formula & symmetry & system & theory & result \\
\hline
ScGe2SbS5 & P3m1, trigonal & sheet, 1L nanosheet & rVV10 & mean nearest-neighbour (NN) spacing 2.674 Å; geometric thickness (center to center of the outermost atoms) 12.63 Å; unit-cell edge length a 3.869 Å \\
TiHfN (100) surface & Pmn21, orthorhombic & 9.4-Å-thick slab & PBEsol & mean nearest-neighbour (NN) spacing 2.059 Å; slab thickness d between the centres of the outermost atoms 7.702 Å; smallest interatomic separation 1.926 Å \\
beta-Ni4Mo (110) surface & - & 4.1-Å-thick slab & PBE & mean nearest-neighbour (NN) spacing 2.463 Å; slab thickness d between the centres of the outermost atoms 3.081 Å; smallest interatomic separation 2.459 Å \\
yttrium chloride & C2/m, monoclinic & sheet, thickness of 2 layers & PBE+D3(BJ) & mean nearest-neighbour (NN) spacing 2.638 Å; geometric thickness (center to center of the outermost atoms) 8.980 Å; avg. interlayer spacing 5.997 Å \\
InS & Pnnm & (010) surface, 10.7 Å film & PBE & mean nearest-neighbour (NN) spacing 2.579 Å; slab thickness d between the centres of the outermost atoms 7.838 Å; smallest interatomic separation 2.571 Å \\
Ge3H & - & sheet, fluorine replacing the outermost hydrogen & PBEsol & mean nearest-neighbour (NN) spacing 2.102 Å; geometric thickness (center to center of the outermost atoms) 10.76 Å; first-neighbor distance from a substitutional site to the film's host atoms 1.759 Å \\
RuTa (11-20) surface & R-3m, rhombohedral & 4.4-Å-thick slab & PBEsol & mean nearest-neighbour (NN) spacing 2.620 Å; slab thickness d between the centres of the outermost atoms 2.662 Å; smallest interatomic separation 2.560 Å \\
3R-molybdenum diselenide & R3m, rhombohedral & sheet, thickness of 2 layers & rev-vdW-DF2 & mean nearest-neighbour (NN) spacing 2.538 Å; geometric thickness (center to center of the outermost atoms) 9.855 Å; avg. interlayer spacing 6.503 Å \\
indium bismuthide (100) surface & P4/nmm, tetragonal & 4.9-Å-thick slab & PBEsol & mean nearest-neighbour (NN) spacing 3.159 Å; slab thickness d between the centres of the outermost atoms 2.640 Å; smallest interatomic separation 3.159 Å \\
AgCa (001) surface & Cmcm, orthorhombic & 11.7-Å-thick slab & PBE & mean nearest-neighbour (NN) spacing 3.012 Å; slab thickness d between the centres of the outermost atoms 9.214 Å; smallest interatomic separation 2.873 Å \\
B33 NiZr (001) surface & Cmcm, orthorhombic & 10.2-Å-thick slab & PBE & mean nearest-neighbour (NN) spacing 2.592 Å; slab thickness d between the centres of the outermost atoms 7.994 Å; smallest interatomic separation 2.566 Å \\
ordered In0.5Ga0.5S0.5Te0.5 (100) surface & Pmn21, orthorhombic & 6.1-Å-thick slab & PBEsol & mean nearest-neighbour (NN) spacing 2.517 Å; slab thickness d between the centres of the outermost atoms 4.517 Å; smallest interatomic separation 2.376 Å \\
TiZr2N3 (001) surface & I4/mmm, tetragonal & 13.5-Å-thick slab & PBE & mean nearest-neighbour (NN) spacing 2.173 Å; slab thickness d between the centres of the outermost atoms 11.28 Å; smallest interatomic separation 2.078 Å \\
ZnK4CSe (11-20) surface & R3m, rhombohedral & 5.5-Å-thick slab & PBE & mean nearest-neighbour (NN) spacing 2.577 Å; slab thickness d between the centres of the outermost atoms 3.623 Å; smallest interatomic separation 1.858 Å \\
NiPtSi2 (010) surface & Pmc21, orthorhombic & 5.9-Å-thick slab & PBE & mean nearest-neighbour (NN) spacing 2.325 Å; slab thickness d between the centres of the outermost atoms 4.608 Å; smallest interatomic separation 2.300 Å \\
Co2MoTiSi2 (100) surface & Pmn21, orthorhombic & 3.6-Å-thick slab & PBE & mean nearest-neighbour (NN) spacing 2.351 Å; slab thickness d between the centres of the outermost atoms 2.554 Å; smallest interatomic separation 2.317 Å \\
SnLa2 (10-10) surface & P63/mmc, hexagonal & 14.7-Å-thick slab & PBE & mean nearest-neighbour (NN) spacing 3.231 Å; slab thickness d between the centres of the outermost atoms 12.97 Å; smallest interatomic separation 3.163 Å \\
orthorhombic silver(II) fluoride & - & sheet, 1L nanosheet & PBE+D3(BJ) & mean nearest-neighbour (NN) spacing 2.102 Å; geometric thickness (center to center of the outermost atoms) 1.860 Å; unit-cell edge length a 3.901 Å; unit-cell parameter b 5.983 Å \\
NbHf2N3 (001) surface & Immm, orthorhombic & 19.0-Å-thick slab & PBEsol & mean nearest-neighbour (NN) spacing 2.191 Å; slab thickness d between the centres of the outermost atoms 17.30 Å; smallest interatomic separation 2.127 Å \\
Al6NbTi (010) surface & C2/m, monoclinic & 3.8-Å-thick slab & PBE & mean nearest-neighbour (NN) spacing 2.665 Å; slab thickness d between the centres of the outermost atoms 2.118 Å; smallest interatomic separation 2.617 Å \\
MoTaS2Te2 & Cm, monoclinic & sheet, thickness of 2 layers & PBE+D3(BJ) & mean nearest-neighbour (NN) spacing 2.531 Å; geometric thickness (center to center of the outermost atoms) 10.33 Å; avg. interlayer spacing 6.767 Å \\
rutile hafnia (001) surface & P42/mnm, tetragonal & 6.4-Å-thick slab & PBE & mean nearest-neighbour (NN) spacing 1.950 Å; slab thickness d between the centres of the outermost atoms 4.975 Å; smallest interatomic separation 1.927 Å \\
K6Cl5Br (110) surface & P2/m, monoclinic & 11.8-Å-thick slab & PBE & mean nearest-neighbour (NN) spacing 3.020 Å; slab thickness d between the centres of the outermost atoms 10.26 Å; smallest interatomic separation 2.929 Å \\
NiRuGeSi (001) surface & P21, monoclinic & 4.7-Å-thick slab & PBEsol & mean nearest-neighbour (NN) spacing 2.307 Å; slab thickness d between the centres of the outermost atoms 3.632 Å; smallest interatomic separation 2.245 Å \\